Crystal	Symmetry	Case	Functional	Calculated band gap Eg [eV]
Pb₂AlTaO₆	R-3	-	LDA	2.52
CsAuZnSe₂	Cmme	-	GW (G0W0@r²SCAN)	3.02
ScPb₂TaO₆	I4/m	-	HSE06	3.38
ScHfAu₄Si₂	Amm2	-	r²SCAN	0.00
In4Al2NAs5	P3m1	at 1.5 GPa	revM06	1.31
NaCrSe₂	P-3m1	-	LDA	0.65
CsSmO₂	R-3m	-	BEEF-vdW	0.00
Ga₄AlAs₃Sb₂	Imm2	at a pressure of 2 GPa	HSE06	1.14